Formula, Symmetry, Case, Functional, Remark, Result
Mo5Ge3C, P63/mcm, -, r2SCAN+rVV10+SOC, -, electronic DOS in a window of about ±0.4 eV centered on the Fermi energy 0.694 states/eV per atom
ordered Ba3Mo0.5W1.5O9, "R3, rhombohedral", -, DFT (r2SCAN), -, atomic volume 14.9 Å³ per atom
antifluorite lithium sulphide, "Fm-3m, cubic", "neutral v_S center, S-rich limit, 48-atom supercell", PET-OMat-S (machine-learned potential), -, defect formation energy 4.89 eV
Sn7Ru5, "I4mm, tetragonal", -, MACE-MPA-0 (machine-learned potential), -, compression modulus 129 GPa
Pd5Mn2Mg, "I4/mmm, tetragonal", "neutral v_Mg center, 32 atoms per supercell, pure elements as reference", hybrid DFT (HSE06), doubtful: it includes the strain energy of another functional's geometry, defect formation energy 3.07 eV
SnSi6C, "P1, triclinic", "neutral Si_C center, 32-atom host supercell", hybrid DFT (HSE06), -, calculated HOMO-LUMO gap 0.000 eV
PdSnSe3, P21/m, "sheet, 1 layer", r2SCAN+D3(BJ)-ATM, -, ΔEf -0.32 eV atom⁻¹
Sr2ZnGa3Al4, P-4m2, "neutral Ga-on-Al antisite (site 1 of 3), 40-atom cell, from the pure elements", DFT (PBEsol), -, defect formation energy -0.08 eV
Zn2Pd3AgMg2, "Fmmm, orthorhombic", -, SG4, -, atomic volume 14.9 Å³ per atom
Zr5FeSb3, P63/mcm, "Ni substituting for Fe, 1 in 4", DFT (r2SCAN), doubtful, energy of substitution -0.91 eV
VWS2Se2, "P1, triclinic", "neutral Va_V center (next to 1 S and 5 Se), 24-atom host supercell", r2SCAN+D3(BJ), -, average outward relaxation of the first-neighbor shell around the defect 0.127 Å; largest displacement magnitude among host-lattice atoms 0.491 Å
Al8NiTa2Nb, "Fmmm, orthorhombic", -, DFT (PBEsol), -, electronic DOS in a window of about ±0.4 eV centered on the Fermi energy 0.495 states/eV per atom
Zn2CdSe2Te, "Cm, monoclinic", "Cl_Se center (next to 4 Zn), 1/12 substitution", DFT-LDA, doubtful: it includes the strain energy of another functional's geometry, energy of substitution 0.94 eV
Pd3SeSTe4, "Cm, monoclinic", -, DFT (r2SCAN), -, lattice parameter along the a axis 12.39 Å; lattice parameter b 3.950 Å; c 8.677 Å
NaF3(11-20) surface, "R-3m, rhombohedral", thickness t = 3.7 Å, hybrid DFT (HSE06), -, surface formation energy 0.20 J/m²
Cd4Hg2Se5Te, Cm, -, PET-MAD-S 1.6 (machine-learned potential), -, "GH 13.09 GPa; E_VRH 35.82 GPa; Γ-point frequency of the computational cell's topmost phonon branch 182.7 cm^-1; ν (Hill average) 0.368; speed of sound (longitudinal, polycrystalline) 3.151 km s⁻¹; polycrystalline transverse sound velocity 1.440 km s⁻¹"
Pt3Te8, "R-3, rhombohedral", "neutral v_Te center (2-fold site), Te-rich limit, 33-atom supercell", DFT (r2SCAN), -, defect formation energy 0.96 eV
BiLaO3(10-11) surface, "R-3, rhombohedral", thickness t = 10.2 Å, SevenNet-l3i5 (machine-learned potential), -, surface formation energy 0.62 J/m²
ordered Hf0.5Ti2.5N2, "P-1, triclinic", "C_N center (next to 1 Hf and 5 Ti), 1/12 substitution", MACE-MPA-0 (machine-learned potential), -, energy of substitution 1.77 eV
BaWO4 (barium tungstate), "C2/c, monoclinic", "Ni_W center, 1/4 substitution", PBEsol+U, -, calculated HOMO-LUMO gap 0.213 eV
GaAl2AsSb2, P3m1, -, hybrid DFT (HSE06), -, calculated largest energy gap near the Fermi level 0.458 eV; calculated HOMO-LUMO gap 0.458 eV
AgCo2Ru, "P3m1, trigonal", -, rev-vdW-DF2, -, electronic DOS in a window of about ±0.2 eV centered on the Fermi energy 0.978 states/eV per atom; average band velocity magnitude at EF 3.094 10⁵ m/s; spin polarization near EF -5.18 %; maximum atom-resolved spin moment 1.679 μB
L13 CuPt3, -, "neutral Cu_Pt center (next to 4 Cu and 8 Pt), Cu-rich limit, 32-atom supercell", DFT (r2SCAN), -, defect formation energy -0.16 eV
Ti2Si, P63/mmc, "(10-10) surface, 15.2 Å film", DFT (r2SCAN), -, surface formation energy 2.45 J/m²